Calculated properties

Within SevenNet-l3i5 (machine-learned potential), a neutral interstitial oxygen atom in RbLiSiF6 (space group P312, #149) (27-atom cell, from the pure elements) is found to have a defect formation energy of 2.43 eV. beta-PbO2 was studied in HSE12s, where its calculated energy gap between occupied and unoccupied states equals 0.119 eV.